Simulation summary

Calculations on H-adsorbed β-Ga2O3(010) (rearranged, initially bare, 14.6 atoms/nm²) (1.37 nm^2 surface supercell) with r2SCAN+rVV10 (remark: a rebuilt layer, which a real surface needn't reach) yield a highest occupied level of the slab's upper half (relative to vacuum) of -6.56 eV and a lowest unoccupied level of the slab's upper half (relative to vacuum) of -1.90 eV.
With r2SCAN+rVV10, we obtain for pre-fluorinated wurtzite ZnO(10-10) (rearranged, F-bearing) that has lost 3.0 O/nm² and gained 2 F in place of each lost atom (1.34 nm^2 surface supercell) (remark: a rebuilt layer, which a real surface needn't reach) a highest occupied level of the slab's upper half (relative to vacuum) of -7.80 eV and a lowest unoccupied level of the slab's upper half (relative to vacuum) of -5.82 eV.
With r2SCAN+rVV10, we obtain for a restructured amorphous Si3N4 surface bearing NH2 and NH following exchange of 3.4 NH2 per nm² for bromine (1.16 nm^2 surface supercell) (remark: a rebuilt layer, which a real surface needn't reach; one patch of a glass that a learned potential made) a highest occupied level of the slab's upper half (relative to vacuum) of -6.18 eV and a lowest unoccupied level of the slab's upper half (relative to vacuum) of -1.88 eV.
Calculations on Cl-substituted a-HfO2 (initially bare, 2.5 O nm⁻² replaced, 2 Cl for each) (1.20 nm^2 surface supercell) with r2SCAN+rVV10 (remark: a rebuilt layer, which a real surface needn't reach; one patch of a glass that a learned potential made) yield a highest occupied level of the slab's upper half (relative to vacuum) of -7.75 eV and a lowest unoccupied level of the slab's upper half (relative to vacuum) of -3.44 eV.
Calculations on S-substituted amorphous InGaZnO4 (1.7 O/nm² replaced, initially bare surface) (1.16 nm^2 surface supercell) with HSE06//r2SCAN+rVV10 (remark: one patch of a glass that a learned potential made) yield a highest occupied level of the slab's upper half (relative to vacuum) of -7.58 eV and a lowest unoccupied level of the slab's upper half (relative to vacuum) of -5.04 eV.
Calculations on HF/a-Al2O3 (coverage 14.4 nm⁻², clean starting surface) (1.11 nm^2 surface supercell) with HSE06//r2SCAN+rVV10 (remark: a rebuilt layer, which a real surface needn't reach; one patch of a glass that a learned potential made; the slab may be too thin) yield a highest occupied level of the slab's upper half (relative to vacuum) of -8.25 eV and a lowest unoccupied level of the slab's upper half (relative to vacuum) of -1.77 eV.
With HSE06//r2SCAN+rVV10, we obtain for Si0.5Ge0.5(100), with OH on each dimer's Si and H on its Ge, on alternate sides of the row, after replacing 1.6 OH per nm² by F (1.23 nm² cell) (remark: one random arrangement of the alloy; r2SCAN+rVV10 missed its lab check on level shifts) a highest occupied level of the slab's upper half (relative to vacuum) of -5.43 eV and a lowest unoccupied level of the slab's upper half (relative to vacuum) of -3.71 eV.
With HSE06//r2SCAN+rVV10, we obtain for pristine AlN(10-10) after adsorption of 1.1 HBr/nm² (0.93 nm^2 surface supercell) a highest occupied level of the slab's upper half (relative to vacuum) of -6.74 eV and a lowest unoccupied level of the slab's upper half (relative to vacuum) of -2.71 eV.
With HSE06//r2SCAN+rVV10, we obtain for 4H-SiC(0001) with 1 ML of OH atop Si, after OH-to-F exchange at 12.2 sites per nm² (0.98 nm^2 surface supercell) (remark: a rebuilt layer, which a real surface needn't reach; on the hexagonally stacked one of this polytype's two terraces; r2SCAN+rVV10 missed its lab check on level shifts; the starting surface has a lower form) a highest occupied level of the slab's upper half (relative to vacuum) of -9.31 eV and a lowest unoccupied level of the slab's upper half (relative to vacuum) of -5.89 eV.
Calculations on originally bare MgO(100) in which 0.7 O per nm² were replaced by 2 Br apiece (1.41 nm^2 surface supercell) with r2SCAN+rVV10 yield a highest occupied level of the slab's upper half (relative to vacuum) of -5.78 eV and a lowest unoccupied level of the slab's upper half (relative to vacuum) of -1.92 eV.
Calculations on Si(110) with a full top-site H termination (one H per top Si atom) after adsorbing 2.4 HCl per nm² (1.25 nm^2 surface supercell) with r2SCAN+rVV10 (remark: a rebuilt layer, which a real surface needn't reach; this method missed its lab check on level shifts) yield a highest occupied level of the slab's upper half (relative to vacuum) of -5.18 eV and a lowest unoccupied level of the slab's upper half (relative to vacuum) of -3.88 eV.
Calculations on initially bare anatase TiO2(101), after replacing 3.4 O per nm² by S (1.16 nm^2 surface supercell) with r2SCAN+rVV10 yield a highest occupied level of the slab's upper half (relative to vacuum) of -7.00 eV and a lowest unoccupied level of the slab's upper half (relative to vacuum) of -5.57 eV.
Calculations on initially clean, siloxane-capped alpha-quartz SiO2(0001) after adsorption of 3.5 × 10¹⁴ HCl molecules/cm² (1.44 nm^2 surface supercell) with HSE06//r2SCAN+rVV10 (remark: a rebuilt layer, which a real surface needn't reach) yield a highest occupied level of the slab's upper half (relative to vacuum) of -8.93 eV and a lowest unoccupied level of the slab's upper half (relative to vacuum) of -1.53 eV.